Relaxed structures from a DFT study of the ligand transfer O* + NbF5 → O-NbF4* + F*, which hands F to a top Sn atom (originally bonded to 5 O) on bare rutile SnO2(110)

They can include metastable forms and reference structures, such as a clean host or a free molecule. Learned potentials proposed many of the starting structures, and made any amorphous part.

A slab (F5NbO96Sn48), relaxed in r2SCAN+rVV10 with the first 72 atoms held:
150
Lattice="11.7086 0 0 4.0184 10.9974 0 0 0 30" pbc="T T F"
O 7.163 0.916 6
O 9.784 2.749 6
O 12.405 4.582 6
O 3.318 6.415 6
O 5.939 8.248 6
O 8.56 10.081 6
Sn 5.852 0 7.164
Sn 8.473 1.833 7.164
Sn 11.095 3.666 7.164
Sn 13.716 5.498 7.164
Sn 4.628 7.331 7.164
Sn 7.25 9.164 7.164
O 9.682 0.104 7.285
O 4.644 1.728 7.286
O 12.303 1.937 7.285
O 7.265 3.561 7.286
O 3.216 3.77 7.285
O 9.886 5.394 7.286
O 5.837 5.603 7.285
O 12.507 7.226 7.286
O 8.458 7.436 7.285
O 3.42 9.059 7.286
O 11.079 9.269 7.285
O 6.041 10.892 7.286
Sn 11.706 0 7.57
Sn 2.619 1.833 7.57
Sn 5.24 3.666 7.57
Sn 7.861 5.498 7.57
Sn 10.482 7.331 7.57
Sn 13.104 9.164 7.57
O 7.163 0.916 8.616
O 9.784 2.749 8.616
O 12.405 4.582 8.616
O 3.318 6.415 8.616
O 5.939 8.248 8.616
O 8.56 10.08 8.616
O 11.706 0 9.556
O 2.619 1.833 9.556
O 5.24 3.666 9.556
O 7.861 5.499 9.556
O 10.482 7.332 9.556
O 13.103 9.165 9.556
Sn 7.163 0.916 10.634
Sn 9.784 2.749 10.634
Sn 12.405 4.582 10.634
Sn 3.317 6.415 10.634
Sn 5.939 8.248 10.634
Sn 8.56 10.081 10.634
O 9.226 0.756 10.745
O 5.099 1.077 10.744
O 11.847 2.589 10.745
O 7.72 2.91 10.744
O 2.76 4.421 10.745
O 10.341 4.743 10.744
O 5.381 6.254 10.745
O 12.962 6.576 10.744
O 8.002 8.087 10.745
O 3.875 8.409 10.744
O 10.623 9.92 10.745
O 6.496 10.242 10.744
Sn 1.308 0.916 10.898
Sn 3.929 2.749 10.898
Sn 6.551 4.582 10.898
Sn 9.172 6.415 10.898
Sn 11.793 8.248 10.898
Sn 14.414 10.081 10.898
O 11.706 0 12.166
O 2.619 1.833 12.166
O 5.24 3.666 12.166
O 7.861 5.498 12.166
O 10.482 7.331 12.166
O 13.104 9.164 12.166
O 7.162 0.912 12.718
O 9.789 2.772 12.722
O 12.397 4.594 12.734
O 3.294 6.418 12.722
O 5.943 8.247 12.718
O 8.561 10.079 12.721
Sn 5.85 0.004 13.99
Sn 8.476 1.836 13.977
Sn 11.103 3.675 14.025
Sn 13.704 5.494 14.025
Sn 4.624 7.33 13.977
Sn 7.246 9.168 13.99
O 9.644 0.163 14.117
O 4.682 1.673 14.141
O 12.265 1.993 14.138
O 7.299 3.503 14.136
O 3.177 3.825 14.138
O 5.794 5.659 14.117
O 3.462 9.008 14.136
O 6.079 10.837 14.141
Sn 11.705 0.005 14.248
Sn 5.236 3.668 14.248
O 9.923 5.354 14.177
Sn 7.853 5.497 14.23
O 12.531 7.178 14.177
O 8.422 7.496 14.151
Sn 13.108 9.172 14.23
O 11.035 9.323 14.151
Sn 2.616 1.837 14.252
Sn 10.477 7.339 14.252
O 7.166 0.905 15.334
O 9.771 2.732 15.317
O 3.339 6.42 15.318
O 5.948 8.24 15.334
O 8.561 10.08 15.332
O 12.412 4.572 15.379
O 7.806 5.519 16.238
O 13.105 9.223 16.237
O 11.705 0.004 16.265
O 2.628 1.821 16.268
O 5.236 3.669 16.264
O 10.438 7.395 16.318
Sn 7.165 0.908 17.321
Sn 9.77 2.76 17.301
Sn 3.312 6.432 17.302
Sn 5.946 8.242 17.321
Sn 8.542 10.106 17.312
Sn 12.398 4.592 17.426
O 10.324 4.707 17.429
O 13.002 6.58 17.428
O 9.181 0.822 17.599
O 5.146 1.028 17.599
O 11.775 2.638 17.564
O 7.746 2.862 17.593
O 2.738 4.507 17.566
O 5.335 6.319 17.6
Sn 9.133 6.38 17.632
O 7.999 8.154 17.644
Sn 11.84 8.274 17.629
O 3.911 8.368 17.593
O 10.563 9.947 17.643
O 6.526 10.18 17.599
Sn 1.293 0.938 17.716
Sn 3.915 2.771 17.717
Sn 6.525 4.579 17.715
Sn 14.426 10.105 17.715
O 7.818 5.565 18.847
O 13.056 9.229 18.846
O 0.006 0.002 18.889
O 2.617 1.835 18.875
O 5.237 3.659 18.889
O 10.63 7.123 18.923
F 12.249 4.797 19.445
F 9.913 4.974 20.422
F 12.913 7.047 20.403
Nb 11.25 6.248 20.679
F 10.371 7.529 21.665
F 11.903 5.319 22.142

A slab (F5NbO96Sn48), relaxed in r2SCAN+rVV10 with the first 72 atoms held:
150
Lattice="11.7086 0 0 4.0184 10.9974 0 0 0 30" pbc="T T F"
O 7.163 0.916 6
O 9.784 2.749 6
O 12.405 4.582 6
O 3.318 6.415 6
O 5.939 8.248 6
O 8.56 10.081 6
Sn 5.852 0 7.164
Sn 8.473 1.833 7.164
Sn 11.095 3.666 7.164
Sn 13.716 5.498 7.164
Sn 4.628 7.331 7.164
Sn 7.25 9.164 7.164
O 9.682 0.104 7.285
O 4.644 1.728 7.286
O 12.303 1.937 7.285
O 7.265 3.561 7.286
O 3.216 3.77 7.285
O 9.886 5.394 7.286
O 5.837 5.603 7.285
O 12.507 7.226 7.286
O 8.458 7.436 7.285
O 3.42 9.059 7.286
O 11.079 9.269 7.285
O 6.041 10.892 7.286
Sn 11.706 0 7.57
Sn 2.619 1.833 7.57
Sn 5.24 3.666 7.57
Sn 7.861 5.498 7.57
Sn 10.482 7.331 7.57
Sn 13.104 9.164 7.57
O 7.163 0.916 8.616
O 9.784 2.749 8.616
O 12.405 4.582 8.616
O 3.318 6.415 8.616
O 5.939 8.248 8.616
O 8.56 10.08 8.616
O 11.706 0 9.556
O 2.619 1.833 9.556
O 5.24 3.666 9.556
O 7.861 5.499 9.556
O 10.482 7.332 9.556
O 13.103 9.165 9.556
Sn 7.163 0.916 10.634
Sn 9.784 2.749 10.634
Sn 12.405 4.582 10.634
Sn 3.317 6.415 10.634
Sn 5.939 8.248 10.634
Sn 8.56 10.081 10.634
O 9.226 0.756 10.745
O 5.099 1.077 10.744
O 11.847 2.589 10.745
O 7.72 2.91 10.744
O 2.76 4.421 10.745
O 10.341 4.743 10.744
O 5.381 6.254 10.745
O 12.962 6.576 10.744
O 8.002 8.087 10.745
O 3.875 8.409 10.744
O 10.623 9.92 10.745
O 6.496 10.242 10.744
Sn 1.308 0.916 10.898
Sn 3.929 2.749 10.898
Sn 6.551 4.582 10.898
Sn 9.172 6.415 10.898
Sn 11.793 8.248 10.898
Sn 14.414 10.081 10.898
O 11.706 0 12.166
O 2.619 1.833 12.166
O 5.24 3.666 12.166
O 7.861 5.498 12.166
O 10.482 7.331 12.166
O 13.104 9.164 12.166
O 7.185 0.911 12.722
O 9.819 2.736 12.741
O 12.405 4.544 12.741
O 3.315 6.392 12.722
O 5.94 8.253 12.721
O 8.555 10.081 12.721
Sn 8.486 1.841 14.011
Sn 13.704 5.489 14.011
Sn 4.628 7.318 13.979
Sn 7.255 9.156 13.995
Sn 9.883 10.993 13.978
O 4.695 1.669 14.092
O 7.303 3.508 14.119
Sn 11.099 3.659 14.083
O 9.924 5.339 14.143
O 12.544 7.173 14.118
O 8.42 7.49 14.147
O 3.458 8.991 14.093
O 9.643 0.146 14.165
Sn 2.646 1.834 14.201
O 12.285 1.963 14.208
O 3.19 3.822 14.164
O 5.798 5.653 14.152
O 11.045 9.323 14.152
O 6.08 10.836 14.174
Sn 15.714 10.972 14.201
Sn 5.255 3.658 14.255
Sn 7.868 5.491 14.256
Sn 10.487 7.322 14.256
Sn 13.106 9.148 14.255
O 7.127 0.933 15.333
O 3.314 6.454 15.334
O 5.931 8.247 15.333
O 8.563 10.088 15.333
O 9.733 2.756 15.371
O 12.415 4.634 15.371
O 2.792 1.771 16.224
O 4.016 10.814 16.226
O 5.291 3.599 16.28
O 7.845 5.504 16.273
O 10.483 7.349 16.273
O 13.149 9.092 16.279
O 11.868 2.562 17.128
Sn 1.336 0.879 17.323
Sn 7.146 0.928 17.318
Sn 3.312 6.434 17.319
Sn 5.96 8.213 17.316
Sn 8.585 10.049 17.316
Sn 9.829 2.706 17.423
Sn 12.428 4.527 17.422
O 9.179 0.748 17.472
O 2.781 4.463 17.478
O 10.394 4.665 17.526
O 5.33 6.291 17.582
O 7.97 8.134 17.624
O 10.607 9.98 17.582
O 6.534 10.186 17.569
O 5.09 0.998 17.708
Sn 3.928 2.767 17.727
O 7.767 2.82 17.66
Sn 6.563 4.552 17.729
Sn 9.204 6.369 17.716
O 13.03 6.503 17.66
Sn 11.817 8.227 17.729
O 3.952 8.391 17.709
Sn 14.398 10.089 17.723
O 11.737 0.317 18.801
O 2.322 1.902 18.799
O 5.218 3.657 18.909
O 7.852 5.504 18.881
O 10.482 7.34 18.881
O 13.12 9.185 18.908
F 10.396 2.482 19.384
F 12.425 3.919 19.386
Nb 12.362 1.863 20.184
F 1.598 0.408 20.836
F 1.636 2.868 21.377
F 11.119 1.514 21.497

A slab (F5NbO96Sn48), relaxed in r2SCAN+rVV10 with the first 72 atoms held:
150
Lattice="11.7086 0 0 4.0184 10.9974 0 0 0 30" pbc="T T F"
O 7.163 0.916 6
O 9.784 2.749 6
O 12.405 4.582 6
O 3.318 6.415 6
O 5.939 8.248 6
O 8.56 10.081 6
Sn 5.852 0 7.164
Sn 8.473 1.833 7.164
Sn 11.095 3.666 7.164
Sn 13.716 5.498 7.164
Sn 4.628 7.331 7.164
Sn 7.25 9.164 7.164
O 9.682 0.104 7.285
O 4.644 1.728 7.286
O 12.303 1.937 7.285
O 7.265 3.561 7.286
O 3.216 3.77 7.285
O 9.886 5.394 7.286
O 5.837 5.603 7.285
O 12.507 7.226 7.286
O 8.458 7.436 7.285
O 3.42 9.059 7.286
O 11.079 9.269 7.285
O 6.041 10.892 7.286
Sn 11.706 0 7.57
Sn 2.619 1.833 7.57
Sn 5.24 3.666 7.57
Sn 7.861 5.498 7.57
Sn 10.482 7.331 7.57
Sn 13.104 9.164 7.57
O 7.163 0.916 8.616
O 9.784 2.749 8.616
O 12.405 4.582 8.616
O 3.318 6.415 8.616
O 5.939 8.248 8.616
O 8.56 10.08 8.616
O 11.706 0 9.556
O 2.619 1.833 9.556
O 5.24 3.666 9.556
O 7.861 5.499 9.556
O 10.482 7.332 9.556
O 13.103 9.165 9.556
Sn 7.163 0.916 10.634
Sn 9.784 2.749 10.634
Sn 12.405 4.582 10.634
Sn 3.317 6.415 10.634
Sn 5.939 8.248 10.634
Sn 8.56 10.081 10.634
O 9.226 0.756 10.745
O 5.099 1.077 10.744
O 11.847 2.589 10.745
O 7.72 2.91 10.744
O 2.76 4.421 10.745
O 10.341 4.743 10.744
O 5.381 6.254 10.745
O 12.962 6.576 10.744
O 8.002 8.087 10.745
O 3.875 8.409 10.744
O 10.623 9.92 10.745
O 6.496 10.242 10.744
Sn 1.308 0.916 10.898
Sn 3.929 2.749 10.898
Sn 6.551 4.582 10.898
Sn 9.172 6.415 10.898
Sn 11.793 8.248 10.898
Sn 14.414 10.081 10.898
O 11.706 0 12.166
O 2.619 1.833 12.166
O 5.24 3.666 12.166
O 7.861 5.498 12.166
O 10.482 7.331 12.166
O 13.104 9.164 12.166
O 7.189 0.905 12.718
O 9.82 2.745 12.739
O 3.293 6.41 12.724
O 5.932 8.258 12.716
O 8.551 10.087 12.719
O 12.405 4.554 12.75
Sn 5.857 0.001 13.979
Sn 8.49 1.842 13.997
Sn 13.698 5.483 14.043
Sn 4.623 7.321 13.968
Sn 7.252 9.16 13.989
O 4.695 1.672 14.101
O 7.306 3.507 14.125
Sn 11.104 3.671 14.085
O 3.191 3.825 14.147
O 5.797 5.658 14.133
O 12.537 7.169 14.121
O 8.416 7.494 14.136
O 11.032 9.322 14.125
O 9.656 0.148 14.185
Sn 2.638 1.838 14.214
O 12.274 1.97 14.204
O 9.918 5.343 14.151
O 3.46 9.011 14.158
Sn 13.092 9.15 14.209
O 6.074 10.833 14.16
Sn 4.02 10.991 14.232
Sn 5.251 3.663 14.254
Sn 7.861 5.495 14.251
Sn 10.48 7.325 14.259
O 7.15 0.916 15.318
O 3.33 6.451 15.323
O 5.932 8.251 15.323
O 8.55 10.092 15.336
O 9.753 2.738 15.359
O 12.416 4.597 15.414
O 2.738 1.791 16.216
O 13.061 9.107 16.213
O 5.289 3.63 16.272
O 7.825 5.525 16.267
O 10.462 7.36 16.275
O 4.059 10.917 16.323
Sn 7.159 0.906 17.3
Sn 3.321 6.414 17.307
Sn 5.96 8.222 17.3
Sn 8.558 10.084 17.322
O 11.827 2.56 17.365
Sn 9.792 2.742 17.389
O 9.198 0.748 17.474
Sn 1.384 0.98 17.518
O 2.791 4.475 17.46
Sn 12.418 4.569 17.511
O 10.352 4.673 17.475
O 13.042 6.568 17.547
Sn 14.339 10.013 17.516
O 5.131 1.013 17.637
O 7.754 2.814 17.62
O 5.337 6.314 17.609
O 7.968 8.157 17.615
O 3.935 8.395 17.636
O 10.592 9.967 17.599
O 6.489 10.188 17.639
Sn 3.951 2.78 17.734
Sn 6.567 4.566 17.721
Sn 9.191 6.379 17.709
Sn 11.785 8.215 17.741
O 2.58 1.816 18.834
O 13.133 9.216 18.848
O 5.256 3.672 18.907
O 7.857 5.506 18.881
O 10.468 7.325 18.896
O 11.567 0.17 18.976
F 12.427 4.455 19.427
F 10.054 2.413 19.484
Nb 10.91 0.895 20.55
F 9.165 0.568 21.024
F 11.902 2.195 21.353
F 15.554 10.569 21.674

A slab (F5NbO96Sn48), relaxed in r2SCAN+rVV10 with the first 72 atoms held:
150
Lattice="11.7086 0 0 4.0184 10.9974 0 0 0 30" pbc="T T F"
O 7.163 0.916 6
O 9.784 2.749 6
O 12.405 4.582 6
O 3.318 6.415 6
O 5.939 8.248 6
O 8.56 10.081 6
Sn 5.852 0 7.164
Sn 8.473 1.833 7.164
Sn 11.095 3.666 7.164
Sn 13.716 5.498 7.164
Sn 4.628 7.331 7.164
Sn 7.25 9.164 7.164
O 9.682 0.104 7.285
O 4.644 1.728 7.286
O 12.303 1.937 7.285
O 7.265 3.561 7.286
O 3.216 3.77 7.285
O 9.886 5.394 7.286
O 5.837 5.603 7.285
O 12.507 7.226 7.286
O 8.458 7.436 7.285
O 3.42 9.059 7.286
O 11.079 9.269 7.285
O 6.041 10.892 7.286
Sn 11.706 0 7.57
Sn 2.619 1.833 7.57
Sn 5.24 3.666 7.57
Sn 7.861 5.498 7.57
Sn 10.482 7.331 7.57
Sn 13.104 9.164 7.57
O 7.163 0.916 8.616
O 9.784 2.749 8.616
O 12.405 4.582 8.616
O 3.318 6.415 8.616
O 5.939 8.248 8.616
O 8.56 10.08 8.616
O 11.706 0 9.556
O 2.619 1.833 9.556
O 5.24 3.666 9.556
O 7.861 5.499 9.556
O 10.482 7.332 9.556
O 13.103 9.165 9.556
Sn 7.163 0.916 10.634
Sn 9.784 2.749 10.634
Sn 12.405 4.582 10.634
Sn 3.317 6.415 10.634
Sn 5.939 8.248 10.634
Sn 8.56 10.081 10.634
O 9.226 0.756 10.745
O 5.099 1.077 10.744
O 11.847 2.589 10.745
O 7.72 2.91 10.744
O 2.76 4.421 10.745
O 10.341 4.743 10.744
O 5.381 6.254 10.745
O 12.962 6.576 10.744
O 8.002 8.087 10.745
O 3.875 8.409 10.744
O 10.623 9.92 10.745
O 6.496 10.242 10.744
Sn 1.308 0.916 10.898
Sn 3.929 2.749 10.898
Sn 6.551 4.582 10.898
Sn 9.172 6.415 10.898
Sn 11.793 8.248 10.898
Sn 14.414 10.081 10.898
O 11.706 0 12.166
O 2.619 1.833 12.166
O 5.24 3.666 12.166
O 7.861 5.498 12.166
O 10.482 7.331 12.166
O 13.104 9.164 12.166
O 7.161 0.887 12.719
O 9.801 2.778 12.724
O 12.396 4.596 12.748
O 3.282 6.408 12.723
O 5.967 8.241 12.717
O 8.574 10.062 12.736
Sn 8.478 1.835 13.957
Sn 4.624 7.327 13.953
Sn 7.257 9.17 14.022
Sn 9.863 10.993 14.023
O 9.652 0.167 14.112
O 4.684 1.67 14.133
O 7.297 3.499 14.104
Sn 11.113 3.672 14.054
Sn 13.701 5.483 14.055
O 5.791 5.653 14.116
O 3.467 9.008 14.099
O 6.082 10.835 14.134
O 12.268 1.987 14.153
O 3.18 3.82 14.153
O 9.919 5.35 14.183
Sn 7.846 5.485 14.212
O 12.535 7.182 14.191
Sn 10.483 7.327 14.236
O 8.428 7.485 14.186
Sn 13.123 9.176 14.204
O 11.044 9.312 14.192
Sn 0.004 -0.001 14.255
Sn 2.621 1.83 14.257
Sn 5.238 3.66 14.254
O 7.176 0.933 15.319
O 9.755 2.738 15.32
O 3.34 6.438 15.315
O 5.916 8.243 15.314
O 12.404 4.579 15.421
O 8.554 10.09 15.38
O 7.787 5.443 16.218
O 13.191 9.231 16.206
O 2.641 1.8 16.271
O 5.265 3.64 16.273
O 10.479 7.322 16.325
O 4.029 10.965 16.276
Sn 7.168 0.92 17.302
Sn 9.777 2.753 17.304
Sn 3.321 6.416 17.299
Sn 5.931 8.244 17.295
Sn 8.558 10.079 17.415
O 11.768 2.606 17.522
O 2.772 4.498 17.519
Sn 12.413 4.571 17.517
O 10.318 4.716 17.483
Sn 9.085 6.346 17.526
O 13.003 6.584 17.455
O 7.974 8.087 17.459
Sn 11.9 8.297 17.475
O 10.634 9.946 17.48
O 9.184 0.805 17.604
O 5.169 1.018 17.622
O 7.761 2.859 17.623
O 5.351 6.311 17.594
O 3.906 8.351 17.623
O 6.523 10.154 17.616
Sn 1.303 0.919 17.716
Sn 3.927 2.753 17.717
Sn 6.524 4.565 17.741
Sn 14.438 10.1 17.75
O 13.044 9.148 18.838
O 0.008 0.003 18.913
O 2.617 1.832 18.873
O 5.233 3.658 18.908
O 7.873 5.547 18.853
O 10.413 7.531 18.964
F 12.31 4.738 19.431
F 8.781 9.698 19.49
Nb 10.103 8.473 20.516
F 10.925 10.094 20.81
F 8.583 7.967 21.403
F 11.223 7.578 21.66
